Calculated properties

According to PBEsol, Zn_Fe in tetragonal Hf2FeIr (No. 123) (site fraction 1/8) has a DOS within ~0.4 eV of EF of 0.618 states/eV per atom, a DOS spin polarization near EF of 29.62 %, a total magnetization of the cell of 5.141 μB and a maximum local spin moment of 1.174 μB.